Calculated properties

According to r²SCAN+rVV10, amorphous Ti39Y35Zr26 oxide (remark: a learned potential made the glass) has an electronic dielectric constant of 4.63 and a static dielectric constant of 23.3.
According to DFT-r2SCAN, amorphous 68.1Al2O3·31.9HfO2 (remark: a learned potential made the glass) has a static dielectric constant of 10.072.
According to DFT-HSE06, F on O's site in amorphous SrTiO3 (mean over sites, Fermi level at the valence band's top, against F2 molecules and O2 molecules) (remark: this method failed its lab check; a learned potential made the glass) has a formation energy (charge +1) of -3.69 eV and a formation energy (charge 0) of 0.27 eV.
At the r²SCAN+rVV10 level, amorphous 69.3ZrO2·30.7La2O3 (remark: a learned potential made the glass) shows a harmonic heat capacity (100 K) of 0.177 J/(g K), a harmonic heat capacity (150 K) of 0.260 J/(g K), a harmonic heat capacity (200 K) of 0.320 J/(g K), a harmonic heat capacity (250 K) of 0.362 J/(g K), a harmonic heat capacity (300 K) of 0.391 J/(g K) and a harmonic heat capacity (400 K) of 0.426 J/(g K).
At the r²SCAN+rVV10 level, amorphous 65TiO2·35ZrO2 (remark: a learned potential made the glass) shows a density of 4.525 g/cm³, a Young's modulus of 129.151 GPa, a mean coordination of the cations of 6.012, a mean bond length of 2.023 Å and a formation energy of -3.421 eV/atom.
According to r²SCAN+rVV10, amorphous Si0.84Al0.16O0.608N0.875 (remark: a learned potential made the glass) has a density of 2.92 g/cm³.
According to r²SCAN+rVV10, amorphous Al29Ti27Zr25Hf19 oxide (remark: a learned potential made the glass) has a density of 5.39 g/cm³.
At the r²SCAN+rVV10 level, amorphous As29Te71 (remark: a learned potential made the glass) shows a harmonic heat capacity (500 K) of 0.220 J/(g K) and a harmonic heat capacity (600 K) of 0.220 J/(g K).
At the DFT-HSE06 level, an interstitial copper atom (Cu_i) in amorphous Si33.33O66.67 (site-averaged) (remark: this method missed its lab check; a learned potential made the glass; HSE06 spreads holes too much in silica; often inside a band) shows a vertical level above valence band (charge +1 to +2) of -0.69 eV and a vertical level below conduction band (charge +1 to +2) of 8.19 eV.
At the a learned potential level, amorphous Si0.94Sc0.06O1.267N0.469 shows a density of 2.563 g/cm³, a number density of 75.489 atoms/nm³ and a mean coordination of the cations of 4.065.
At the r²SCAN+rVV10 level, amorphous 69.5SiO2·19.8Al2O3·10.8SrO (remark: a learned potential made the glass; this method failed its lab check; its conductivities tend to be low) shows a Allen-Feldman thermal conductivity (600 K) of 1.11 W/(m K).
At the DFT-r2SCAN level, Co90P10 glass (remark: a learned potential made the glass; some cells are partly ordered) shows a density of 8.51 g/cm³.
According to r²SCAN+rVV10, amorphous 74.2HfO2·14.5Nb2O5·11.3Al2O3 (remark: a learned potential made the glass) has a harmonic heat capacity (100 K) of 0.133 J/(g K), a harmonic heat capacity (150 K) of 0.204 J/(g K), a harmonic heat capacity (200 K) of 0.261 J/(g K), a harmonic heat capacity (250 K) of 0.305 J/(g K), a harmonic heat capacity (300 K) of 0.338 J/(g K) and a harmonic heat capacity (400 K) of 0.381 J/(g K).
According to r²SCAN+rVV10, amorphous 69.5Al2O3·22SrO·8.5ZrO2 (remark: a learned potential made the glass) has a density of 3.48 g/cm³.
At the DFT-r2SCAN level, amorphous Zr80Co20 (remark: a learned potential made the glass; this method failed its lab check) shows a vibrational thermal conductivity at 300 K of 0.62 W/(m K).
According to DFT-r2SCAN, amorphous 27.1Al2O3·23.3Na2O·25.6SiO2·24.1ZrO2 (remark: a learned potential made the glass) has a static dielectric constant of 8.187.